First-principles data

We ran DD-r2SCAN on S on Si's site in 4H-SiC (P63mc) (on the quasi-cubic site of Si, net spin 1 μB at charge -1 and 0 μB at charge -2) (remark: such values missed their lab check) and found that its lattice relaxation energy in charge state -1, starting from the relaxed structure of charge state -2 is 0.44 eV, its S (q = -1, from the q = -2 geometry) is 7.7, its effective phonon energy ħΩ in charge state -1, along the -1/-2 configuration coordinate is 51 meV, its lattice relaxation energy in charge state -2, starting from the relaxed structure of charge state -1 is 0.41 eV, its S (q = -2, from the q = -1 geometry) is 6.8 and its effective phonon energy ħΩ in charge state -2, along the -1/-2 configuration coordinate is 53 meV.
When an O vacancy (charge +1; the missing O was bonded to 3 Ga; nearest metals Ga at 1.9 Å, Ga at 2.1 Å, Ga at 2.4 Å, Ga at 2.8 Å and Zn at 3.1 Å) in a-Ga-Zn-O (cation ratio Ga:Zn = 2:1) is calculated with r²SCAN (remark: not checked against measurements; a learned potential made the glass; this form is never the stable one in HSE06), the rms width of the whole ESR spectrum from In, Ga and H hyperfine coupling is 71.8 mT, the standard deviation of the complete electron paramagnetic resonance line shape from hyperfine coupling to all indium, gallium and hydrogen nuclei but the single largest contributor is 6.4 mT and the fractional spin participation ratio in a supercell of approximately 170 atoms is 0.042.
We ran transition-state theory on r2SCAN+rVV10 (no better than guessing on published processes) on the initial uptake of tricarbonyl(trimethylenemethane)ruthenium after the inhibitor acetylacetone (enol) (100 Pa; a layer with a one-molecule gap in each cell wherever it stays) on bare Ru(0001) versus amorphous TiO2 with 4.1 OH per nm² (precursor at 10 Pa) (remark: this method missed its lab check on sticking probabilities; first steps on ideal surfaces, not a film's selectivity; one patch of a glass that a learned potential made; the limits are for a further step that takes 1 s or no time; this approach missed its lab check on selectivity; uptake on Ru(0001) is rough) and found that its lower bound on log10(r_uptake on Ru(0001) / r_uptake on TiO2) at 150 °C is 9.5 and its upper limit of log10 of the uptake rate on Ru(0001) over that on TiO2 at 150 °C is 13.3.
We ran binary-encounter-Bethe (BEB) theory on Hartree-Fock orbitals with an ωB97M-V threshold on gaseous CoCl2 (name: cobalt dichloride) (remark: not checked against measurements; Hartree-Fock's electronic state may differ from DFT's) and found that its total electron-impact ionization cross section Q_ion(12 eV) is 0.117 Å², its total electron-impact ionization cross section Q_ion(15 eV) is 1.22 Å², its total electron-impact ionization cross section Q_ion(20 eV) is 3.41 Å², its total electron-impact ionization cross section Q_ion(30 eV) is 6.22 Å², its total electron-impact ionization cross section Q_ion(50 eV) is 8.54 Å² and its total electron-impact ionization cross section Q_ion(70 eV) is 9.02 Å².
We ran r²SCAN on a Zn atom (bonded to 4 O; to 5 O without the defect; 3.80 Å from the defect) at an O vacancy (charge +2; the missing O was bonded to 2 Ga and 2 Zn; nearest metals Zn at 1.6 Å, Zn at 2.1 Å, Ga at 2.4 Å, Ga at 2.9 Å and Zn at 3.1 Å) in amorphous Ga-Zn oxide (Ga:Zn = 1:2) (remark: not checked against measurements; a learned potential made the glass; includes a lasting rearrangement of the glass; without the cell's charged background, about 0.2 eV higher per unit of positive charge; with the core hole its sign may differ) and found that its Zn 1s binding energy shift without final-state effects, relative to the Zn average in the defect-free film is 0.30 eV and its initial-state Zn 1s core-level binding energy shift relative to the same atom in the defect-free structure is 0.30 eV.
When one impact of a neutral 25 eV Ar atom on Cl-terminated Si(100)-(2×1) (one Cl per dimer atom) (incident along the normal, on a line that passes 0.51 Å from Cl 1.9 Å above the top and 0.27 Å from Si at the top, slab at 0 K, depths below the host's highest atom, negative above it) is calculated with r2SCAN molecular dynamics (remark: one trajectory, not a mean), the E_kin,proj(t = 45.9 fs) is 3.02 eV, the E_kin,proj(t = 63.7 fs) is 1.76 eV, the E_kin,proj(t = 87.9 fs) is 1.18 eV, the E_kin,proj(t = 116 fs) is 0.73 eV, the E_kin,proj(t = 200 fs) is 0.28 eV and the E_kin,proj(t = 242 fs) is 0.28 eV.
We ran HSE06 on r2SCAN geometries on Te_Ge at the (111) CTB in cubic germanium (Fd-3m) (defect charge of 0) (remark: not checked against measurements; the reference site may not be converged; the charge may not stay on the guest; a lower structure may be missing) and found that its ΔE_seg (site adjacent to the fault plane, nearest position, negative = segregation favored) is -0.113 eV and its segregation energy at the lowest-energy site near the fault (negative = bound) is -0.417 eV.
We ran ωB97M-V//r2SCAN+rVV10 on InCl3 on α-quartz SiO2(0001) with 9.7 geminal silanols per nm² (coverage 0.70 × 10¹⁴ cm⁻², molecular state) (remark: the same calculation in r2SCAN+rVV10 missed its lab check; counts from the monomer, though the vapour can be largely dimers) and found that its ΔE_ads (negative means binding) is -1.26 eV.
We ran RPBE//r2SCAN+rVV10 on the removal of one surface atom as PtI2(g) on initially unpassivated platinum (111) surface with iodine adsorbed to an areal density of 11.2 atoms/nm² (periodic surface cell, 0.80 nm² in area) (remark: not checked against measurements; a rebuilt layer, which a real surface needn't reach; an upper bound) and found that its energy of removal at the most favourable site found, using surface ligands where any are needed is 1.59 eV.
We ran B2GP-PLYP-D3(BJ)//ωB97X-D3(BJ) on the gas-phase dissociative electron attachment e⁻ + MoPhCl5 → MoCl5 + Ph⁻ (remark: not checked against measurements) and found that its thermodynamic energy threshold E_thr at 0 K is 0.12 eV.
When AlN (P63mc) (wurtzite structure, in compression along [2-1-10], other stresses relaxed) is calculated with RPBE (remark: not checked against measurements; in r2SCAN an instability sets in before the peak), the ideal compressive strength (first maximum of the true stress) is 213.8 GPa and the compressive engineering strain at peak stress is 28 %.
When gaseous BH2(NCO) (name: (isocyanato)borane) is calculated with ωB97M-V//ωB97X-D3(BJ) (remark: not checked against measurements), the IE_v is 10.98 eV, the first adiabatic ionization energy is 10.58 eV, the adiabatic electron affinity (AEA) is 0.20 eV and the vertical electron detachment energy of the anion is 0.30 eV.
When a WSe2 bilayer in the fully eclipsed AA configuration (AbA AbA) (0.5 GPa pressure applied perpendicular to the layers, first letter is the lowest site, anion sites in capitals) is calculated with rev-vdW-DF2 (remark: not checked against measurements; sensitive to the choice of valence shells), the GSFE (enthalpy) w.r.t. AbA BcB stacking is 90.81 meV per unit cell and the interlayer distance between facing atomic planes is 3.715 Å.
We ran transition-state theory with Eckart tunneling on r2SCAN-D4//ωB97X-D3(BJ) on the gas-phase ligand-exchange reaction Hf(CH3O)4 + Si2H6 → HfH(CH3O)3 + CH3OSiH2SiH3 (remark: not checked against measurements) and found that its log10 k at 100 °C (high-pressure limit, k in cm³ molecule⁻¹ s⁻¹) is -20.3, its log10 k at 200 °C (high-pressure limit, k in cm³ molecule⁻¹ s⁻¹) is -18.2, its log10 k at 300 °C (high-pressure limit, k in cm³ molecule⁻¹ s⁻¹) is -17.3 and its log10 k at 400 °C (high-pressure limit, k in cm³ molecule⁻¹ s⁻¹) is -16.7.
We ran rev-vdW-DF2 on the reaction Ti(N(CH3)2)2NCl* → Ti(N(CH3)2)2Cl* + N* on N/Ti-terminated TiN(100) and found that its Ti–N distance in the transition state, breaking bond is 2.66 Å, its imaginary frequency of the transition state (magnitude, rigid slab) is 23 1/cm, its q_ads(TS), net Bader charge is -1.04 e and its zero-point energy correction to the forward activation energy is -0.05 eV.
When the gas-phase dissociation Ge(OH)(acac)⁺ → Ge(OH)⁺ + acac (acac: acetylacetonato) is calculated with ωB97M-V//ωB97X-D3(BJ) (remark: not checked against measurements), the energy of dissociation at 0 K is 2.78 eV.
When MoH adsorbed on Si-terminated Mo5Si3(110) is calculated with r2SCAN+rVV10//rev-vdW-DF2 (remark: the same calculation in rev-vdW-DF2 missed its lab check), the formation energy using bulk molybdenum and the gas-phase H2 molecule as references is 0.93 eV.
When W(i) migration in tetragonal dititanium nitride (P4_2/mnm) is calculated with optB86b-vdW on r2SCAN geometries (remark: not checked against measurements), the Em along [110] is 0.75 eV, the Em (3D) is 0.88 eV, the formation energy of the highest transition state for W migration, referenced to bulk W is 6.66 eV, the energy cost of the true interstitial over the most stable form, where it replaces a host atom on its site is 0.54 eV and the diffusion barrier between interstitial sites, excluding paths that rest on a host atom's site is 0.34 eV.
We ran r2SCAN on r2SCAN+rVV10 geometries on an F atom (bonded to W, and to 2 Mo of the surface; one of 2 alike) of intact adsorbed WF6 on bare (110)-oriented molybdenum surface (adsorption density 0.89 nm⁻²) (remark: partly dissociated, with a bond stretched by over 18%; at best metastable, as a reacted form is lower) and found that its ground-state Bader charge of F is -0.72 e, its final-state Bader charge of F, including the core-hole charge is -0.07 e and its ΔN_Bader of the adsorbate (core-hole state minus ground state, overestimates charge transfer) is 0.54.
We ran RPBE//rev-vdW-DF2 on the reaction CH3I* → CH3* + I* on Al/Sc-terminated Al3Sc(111) and found that its barrier height from the adsorbed reactant to the transition state is 0.79 eV and its saddle-point energy with respect to the gaseous reactant is 0.56 eV.
When La-substituted polar orthorhombic Hf0.5Zr0.5O2 with La on 12.5% of cation sites and 3.12% of the O sites vacant to compensate it (stress-free, Hf14Zr14La4O62 SQS supercell, one configuration) is calculated with DFT-LDA, the mean static dielectric constant at fixed strain is 27.1, the clamped static relative permittivity along a (long axis) is 23.0, the static dielectric constant along b at fixed strain is 26.6 and the clamped static relative permittivity along the polar axis c is 31.5.
When the reaction Co(EtCp)2* → Co(EtCp)* + (EtCp)* on Al/Co-terminated CoAl(110) is calculated with harmonic transition-state theory on r2SCAN+rVV10//rev-vdW-DF2 (remark: the same calculation in rev-vdW-DF2 missed its lab check on barriers; the energy of spin polarization is rev-vdW-DF2's; DFT didn't follow the whole path; the slab's lower magnetic state isn't used), the log₁₀ of the forward rate constant kf (s⁻¹) at 200 °C is -0.3, the log₁₀ of the forward rate constant kf (s⁻¹) at 300 °C is 2.0, the log₁₀ of the forward rate constant kf (s⁻¹) at 400 °C is 3.7, the common logarithm of the rate constant of the back reaction in s⁻¹ per site, at 300 °C and unit coverages is -10.3 and the log10 of the reaction probability per gas-surface collision at 300 °C is -1.9.
We ran HSE06+rVV10 on r2SCAN+rVV10 geometries on Al adatom on a free-standing InSe monolayer containing a single top-layer Se vacancy (remark: the same calculation in r2SCAN+rVV10 missed its lab check) and found that its saddle-point energy for passing through, measured from the free-atom limit is -1.05 eV and its saddle-point energy for permeation through the sheet, relative to an adatom on the pristine sheet is 0.09 eV.
When the elementary step SiHF3* + * → SiF3* + H* on CoSi2(111) with Si termination is calculated with rev-vdW-DF2 (remark: DFT didn't follow the whole path), the Si–H distance in the transition state, breaking bond is 1.52 Å, the imaginary frequency of the transition state (magnitude, rigid slab) is 49 1/cm, the q_ads(TS), net Bader charge is -0.03 e and the zero-point energy correction to the forward activation energy is -0.04 eV.
When the gas-phase ligand exchange NbCl5 + SiH2Cl2 → NbHCl4 + SiHCl3 is calculated with PBE0-D3(BJ)//ωB97X-D3(BJ) (remark: not checked against measurements), the enthalpy of the singlet transition state relative to the separated reactants at 298 K is 52.7 kJ mol⁻¹.
We ran r2SCAN with semicore states on an O atom (bonded to 2 In and 2 Zn at 1.94 to 2.18 Å) in a-In-Zn-O (cation ratio In:Zn = 1:3) (defect-free quenched configuration #2) (remark: such values missed their lab check; a learned potential made the glass) and found that its ¹⁷O quadrupolar coupling constant C_Q is 2.31 MHz.
We ran B2GP-PLYP-D3(BJ)//ωB97X-D3(BJ) on the gas-phase dissociation BMe2(OSiMe3) → BMe(OSiMe3) + CH3 (remark: not checked against measurements) and found that its dissociation energy at 0 K is 4.22 eV.
We ran LAK on r2SCAN geometries on an O atom (bonded to 1 In, 1 Ga and 1 Zn; 3.68 Å from the defect) at interstitial H (charge +1; as a hydroxyl; nearest metals Zn at 2.2 Å, Zn at 2.4 Å, Zn at 2.5 Å, Ga at 2.5 Å and In at 2.7 Å) in non-crystalline In–Ga–Zn oxide with [In]:[Ga]:[Zn] = 1:1:2 (remark: such values missed their lab check; a learned potential made the glass) and found that its ¹⁷O quadrupolar coupling constant C_Q is 4.67 MHz.
We ran r2SCAN on r2SCAN+rVV10 geometries on a C atom (bonded to 3 H and Si; C-Si 1.86 Å; one of 3 alike) of intact adsorbed SiMe4 on O-covered Ir(111) (0.25 ML, fcc sites, 2×2) (adsorption density 0.98 nm⁻²) (remark: the hole is probably overscreened in this small cell) and found that its final-state Bader charge of C, including the core-hole charge is -1.39 e and its ΔN_Bader of the adsorbate (core-hole state minus ground state, overestimates charge transfer) is 0.23.
We ran r2SCAN-D4//ωB97X-D3(BJ) on gaseous Al(OH)2 (name: dihydroxoaluminium) (remark: not checked against measurements; a structure keeps a stray imaginary mode) and found that its first adiabatic ionization energy is 7.41 eV.
When the gas-phase reaction BFCl2 → BFCl + Cl is calculated with a collision-limit estimate on ωB97M(2)//PBE0-D3(BJ) (remark: not checked against measurements), the log10 of an upper bound on the high-pressure rate constant in s⁻¹ at 200 °C is -38.4, the log10 of an upper bound on the high-pressure rate constant in s⁻¹ at 300 °C is -28.7 and the log10 of an upper bound on the high-pressure rate constant in s⁻¹ at 400 °C is -21.9.
When one Ru atom on free-standing monolayer 1H-MoS2 with Re in place of one Mo is calculated with rev-vdW-DF2 on r2SCAN+rVV10 geometries (remark: the same calculation in r2SCAN+rVV10 missed its lab check), the E_bind at the most favourable binding site, free-atom reference, positive when bound is 4.11 eV, the saddle-point energy for passing through, measured from the free-atom limit is -1.09 eV, the ΔE_min (ref. adatom on pristine sheet) is -0.91 eV and the saddle-point energy for permeation through the sheet, relative to an adatom on the pristine sheet is 2.10 eV.